Computed values

1. single H atom inserted into amorphous Ru70Ta30, in one cell, at the most stable site, with nearby atoms Ru 1.84, Ru 1.85, Ru 2.02, Ta 2.31, Ta 2.48 Å away: r²SCAN (remark: a learned potential made the glass) H Bader charge -0.27 e, rough estimate of the partial volume of hydrogen 1.4 Å³, greatest distance moved by a host atom (one of the ruthenium atoms) 0.15 angstrom